Simulation summary

monoclinic GaIn2Se3 (space group C2/m) was studied in r2SCAN meta-GGA, where its average electron effective mass equals 0.20 mₑ. monoclinic LaLuS4Tl2 (space group C2/m) (constrained to the Cs2LaLuS4 lattice) was studied in GGA-PBE, where its average electron effective mass equals 0.78 mₑ. Within RPBE, a 2D form of ordered Cd0.75Zn0.25F2 is found to have an average electron effective mass of 0.57 mₑ. Within GGA-PBE, orthorhombic Al2InN3 (space group Cmc21) ((001) in-plane biaxial strain of +2%, no out-of-plane cell relaxation) is found to have an average electron effective mass of 0.23 mₑ. Within r2SCAN meta-GGA, orthorhombic HfP2S6 (space group Fdd2) (+1% equibiaxial strain in (001)) (remark: doubtful) is found to have an average electron effective mass of 1.76 mₑ. GeSi4C5 (space group I-4m2) (+2.4% uniaxial strain along [110]) was studied in r2SCAN+D3(BJ) (remark: doubtful), where its average electron effective mass equals 0.30 mₑ. Within r2SCAN meta-GGA, CuBiF4 (space group R-3m) (at 7.5 GPa) is found to have an average electron effective mass of 1.08 mₑ. monoclinic O9Pb3SnTi2 (space group Cm) (+1.5% shear deformation between [001] and [010]) was studied in GGA-PBE, where its average electron effective mass equals 1.31 mₑ.